Simulation summary

ordered Si₀.₅Ge₀.₅ (Amm2), under biaxial strain of +2.4% in the (100) plane, other dimensions fixed by GGA-PBE → mean distance to the closest neighbouring atom 2.445 Å, shortest Si–neighbor distance in the first coordination shell 2.422 Å, longest center-to-vertex distance in the Si coordination polyhedron 2.496 Å
YBiCr₂O₆ (R3), in the BiSbCr₂O₆ lattice by rVV10+U → calculated E_gap 1.82 eV
HfSiC₂ (P6₃mc), -1.6% equibiaxial strain in (0001) by GGA-PBEsol → average volume per atom 12.7 Å³ per atom
Li₇TaO₆ (R3), uniaxial strain ε = +4.5% along [0001] by HSE06@PBE → calculated E_gap 6.48 eV
In₂GaP₂As (P3m1) by GGA-PBEsol → formation energy per atom -0.22 eV atom⁻¹
HfSiO₄ (P2), in the TiSiO₄ lattice by LDA → calculated E_gap 4.35 eV [measured: unstrained HfSiO4 (amorphous): band gap 6.0 eV]
Ti₃VSi₄ (Pmmm) by MACE-MPA-0 (machine-learned potential) → average volume per atom 14.0 Å³ per atom
WMoCo6 (P-6m2), +1.6% biaxial strain in the (11-20) plane, other dimensions held by GGA-PBE → mean distance to the closest neighbouring atom 2.510 Å, shortest Co–neighbor distance in the first coordination shell 2.481 Å, longest center-to-vertex distance in the Co coordination polyhedron 2.658 Å